{"compound": "ZrTeS4", "space_group": "C2/m", "system": "sheet, 3 layers", "method": "r2SCAN+D3(BJ)", "remark": "doubtful", "effective mass of electrons [m_e]": 0.24}
{"compound": "HfZr3Se8", "space_group": "R-3m", "system": "sheet, 2 layers", "method": "r2SCAN+D3(BJ)", "effective mass of electrons [m_e]": 0.37}
{"compound": "Bi5SbS2Te7", "space_group": "Cm, monoclinic", "system": "2D sheet, thickness 1 layer", "method": "r2SCAN+D3(BJ)", "effective mass of electrons [m_e]": 0.18}
{"compound": "InGa5Se2S4", "space_group": "Cm, monoclinic", "system": "2D sheet, thickness 1 layer", "method": "HSE12", "effective mass of electrons [m_e]": 0.21}
{"compound": "cesium rubidium osmium oxide CsRbOsO4", "space_group": "I-4, tetragonal", "method": "DFT (PBEsol)", "effective mass of electrons [m_e]": 3.00}
{"compound": "Be2SnGeP4", "space_group": "I-4, tetragonal", "method": "r2SCAN meta-GGA", "effective mass of electrons [m_e]": 0.35}
{"compound": "zirconium palladium aluminum antimonide Zr2Pd2AlSb", "space_group": "I-42d, tetragonal", "method": "DFT (PBEsol)", "remark": "doubtful", "effective mass of electrons [m_e]": 0.58}
{"compound": "Ag4Hg2SeSI4", "space_group": "Cm, monoclinic", "method": "r2SCAN meta-GGA", "effective mass of electrons [m_e]": 0.27}
{"compound": "ZrSi3S8", "space_group": "P-3m1, trigonal", "method": "r2SCAN+rVV10", "effective mass of electrons [m_e]": 0.36}
{"compound": "cesium zinc tin telluride Cs2ZnSnTe4", "space_group": "I-42m, tetragonal", "method": "DFT (PBEsol)", "effective mass of electrons [m_e]": 0.36}
{"compound": "Al6P2As3Sb", "space_group": "Pmm2, orthorhombic", "method": "r2SCAN meta-GGA", "remark": "doubtful", "effective mass of electrons [m_e]": 0.32}
{"compound": "AsSe2", "space_group": "C2/m, monoclinic", "method": "rev-vdW-DF2", "remark": "doubtful", "effective mass of electrons [m_e]": 0.14}
{"compound": "calcium zinc oxide CaZnO2", "space_group": "Pnma, orthorhombic", "method": "r2SCAN meta-GGA", "effective mass of electrons [m_e]": 0.36}
{"compound": "Sb2Te5", "space_group": "C2/m, monoclinic", "method": "r2SCAN+D3(BJ)", "effective mass of electrons [m_e]": 0.16}
{"compound": "lead cadmium tin sulfide PbCdSn2S4", "space_group": "C2/m, monoclinic", "method": "DFT-LDA", "remark": "doubtful: the gap is so narrow that the bands may be inverted", "effective mass of electrons [m_e]": 0.25}
{"compound": "CdHgSSe", "space_group": "Pmn21", "method": "HISS", "effective mass of electrons [m_e]": 0.11}